First-principles data

According to DFT-r2SCAN, a neutral vacant Co site in TaCo2Al5 (I4/mmm) (μ_Co at the Co-rich limit) has a formation energy of 1.24 eV.
At the DFT-r2SCAN level, a neutral vacant Zn site in ZnIn2SnO6 (Ibca) (μ_Zn at the Zn-rich limit) shows a formation energy of 6.59 eV.
According to DFT-r2SCAN, a neutral vacant Mn site in Nb2MnFe3 (P63/mmc) (μ_Mn at the Mn-rich limit) has a formation energy of 2.19 eV.
At the DFT-r2SCAN level, a neutral vacant In site in SrCuIn4 (Cmcm) (μ_In at the In-rich limit) shows a formation energy of 0.78 eV.
According to DFT-r2SCAN, a neutral Ni vacancy in LiCo2Ni5 (Fmm2) (Ni-rich) has a formation energy of 1.49 eV.
According to r2SCAN+rVV10, a neutral vacant La site in La4Se7S (P1) (μ_La at the La-rich limit) has a formation energy of 6.94 eV.
According to r2SCAN+rVV10, a neutral Ge vacancy in AgGe2Te3 (Immm) (Ge-rich) has a formation energy of 0.41 eV.
According to DFT-r2SCAN, a neutral vacant Sn site in LaPd6Sn4 (P-6m2) (μ_Sn at the Sn-rich limit) has a formation energy of 1.99 eV.
At the DFT-r2SCAN level, a neutral vacant O site in wolframite-type NiMoO4 (μ_O at the O-rich limit) shows a formation energy of 4.21 eV.
According to r2SCAN+rVV10, a neutral vacant Cd site in Cd4Te3Se (Pmm2) (μ_Cd at the Cd-rich limit) has a formation energy of 2.77 eV.
According to DFT-r2SCAN, a neutral vacant In site in InSn7 (P-43m) (μ_In at the In-rich limit) has a formation energy of 1.98 eV.
At the DFT-r2SCAN level, a neutral vacant N site in InGa7N8 (F-43m) (μ_N at the N-rich limit) shows a formation energy of 2.34 eV.
At the DFT-r2SCAN level, a neutral vacant N site in V4GaAlN2 (P-6m2) (μ_N at the N-rich limit) shows a formation energy of 2.89 eV.
At the DFT-r2SCAN level, a neutral vacant Ga site in Sc3Ir4Ga8 (Fm-3m) (μ_Ga at the Ga-rich limit) shows a formation energy of 0.76 eV.
At the r2SCAN+rVV10 level, a neutral Mn vacancy in Mg2MnF6 (P-31m) (Mn-rich) shows a formation energy of 5.91 eV.
At the DFT-r2SCAN level, a neutral vacant Mg site in Mg8Au6Al (R-3) (μ_Mg at the Mg-rich limit) shows a formation energy of 1.78 eV.